Compound; Symmetry; System; Theory; Remark; Result; experiment
CuBS2; I-42d; -; PET-OMat-S+D3(BJ) (machine-learned potential); -; heat of formation -0.46 eV/atom; -
Fe₂PtNi₅; Pmmm; -; DFT (r2SCAN); -; "DOS within ~0.2 eV of EF 0.580 states/eV per atom; electron spin polarization in an energy window around EF -50.54 %; largest single-site spin moment (m_max) 3.299 μ_B"; -
Pt₂NiAg₂Cu₇; Pmmm; -; DFT (PBEsol); doubtful; DOS within ~0.4 eV of EF 0.471 states/eV per atom; -
titanium orthosilicate (TiSiO₄); P2; uniaxial strain ∥ [010]: +2.25%; rigid-ion Morse (force field); -; mean atomic volume 15.9 Å³ per atom; -
Fe₂CoNi; P4/mmm; under 7.5 GPa pressure; DFT (PBEsol); -; "cell parameter a 2.854 Å; unit-cell parameter c 15.65 Å; mass density 8.960 g/cm³; average nearest-neighbor distance 2.400 Å; shortest Fe nearest-neighbour distance 2.388 Å; maximum distance from Fe to its first-shell neighbors 2.854 Å"; -
cadmium ferrite (CdFe₂O₄); I4₁/amd; -; DFT (r2SCAN); doubtful; electron effective mass m* 2.05 m₀; -
MgZn₃O₄; P3m1; -; DFT (PBE); without LO-TO splitting; highest phonon wavenumber at q = 0 (without LO–TO splitting) 571 1/cm; -
Ge₄S₂SeTe; Pm; Pm chemical order, 44% hetero-pairs; rev-vdW-DF2; -; "mass density 4.941 g/cm³; average nearest-neighbor distance 2.530 Å"; -
InBAsSb; P3m1; -; PET-MAD-S 1.6 (machine-learned potential); -; frequency of the lowest Γ-point optical mode (negative values denote imaginary frequencies) 59.01 1/cm; -
Li₂GaAlO₄; C222₁; -1% (001) biaxial strain; DFT (PBE); -; "hole eff. mass (directional harmonic avg.) 2.829 m₀; strain energy 1.156 meV atom⁻¹; average in-plane normal stress (+ tensile, − compressive) -1.407 GPa"; -
Sr₃ZrHf₂O₉; P4/mmm; -; vdW-DF; -; calculated lowest direct band-gap energy E_dir 3.871 eV; -
GeSSe; -; sheet, +1.2% uniaxial strain in its plane, at right angles to a shortest lattice vector; hybrid DFT (HSE06); -; calculated E_gap 0.69 eV; -
Al₄Te₂SeS; P3m1; -; r²SCAN+D3(BJ); -; calculated E_gap 1.26 eV; -
PbSnI₄; R-3m; +1% (0001) biaxial strain; optB88-vdW; -; "hole eff. mass (directional harmonic avg.) 0.871 m₀; strain energy 0.699 meV atom⁻¹; average in-plane normal stress (+ tensile, − compressive) 0.253 GPa"; -
Fe2Mo; P63/mmc; -; DFT (PBE); doubtful: the average over energy may be far from the value at the Fermi level itself, and can even change the other way; electron spin polarization in an energy window around EF 9.90 %; -
Se; P3121; -1% uniaxial strain along [11-20]; PBE+D3(BJ); -; "hole eff. mass (directional harmonic avg.) 0.231 m₀; strain energy 0.207 meV atom⁻¹; uniaxial stress (tension positive) -0.244 GPa"; unstrained Se (trigonal, P3121): hole mass 1.4 m_e (density-of-states)
Sr₂RuBiO₆; P4/mmm; -; MACE-MPA-0 (machine-learned potential); -; mean atomic volume 14.8 Å³ per atom; -
CoNiTi₂O₆; R3; uniaxial strain ∥ [0001]: +1.2%; PET-OMat-S (machine-learned potential); not the ground state; mean atomic volume 10.5 Å³ per atom; -
Pb₂MgMoO₆; I4/m; -1% (001) biaxial strain; DFT (PBE); -; electron effective mass m* 1.02 m₀; -
ScCu2GaO4; P-3m1; +1.6% uniaxial strain along [0001], other dimensions held; PBE+U; -; "strain energy 3.421 meV atom⁻¹; uniaxial stress (tension positive) 5.930 GPa"; -
ZrSn₃S₈; R-3m; uniaxial strain ∥ [0001]: -3%; DFT (PBEsol); -; hole eff. mass (directional harmonic avg.) 0.387 m₀; -
GaNbS4; P2/m; -1.5% biaxial strain in the (100) plane; PBE+D3(BJ); -; mean atomic volume 19.0 Å³ per atom; -
europium(II) hydride (EuH₂); Pnma; -1.5% (001) biaxial strain; SCAN; -; net magnetic moment μ 2.33 μ_B/atom; -
Y₃Sc₂InN₆; P2/m; -; DFT (PBEsol); -; hole eff. mass (directional harmonic avg.) 0.374 m₀; -